Computed values

BaPbSn$_{2}$O$_{6}$ (Pmm2) by GGA-PBEsol (remark: doubtful) → hole eff. mass (directional harmonic avg.) 1.263 m₀
Sc$_{4}$AlInN$_{6}$ (C2/m) by mBJ → hole eff. mass (directional harmonic avg.) 0.638 m₀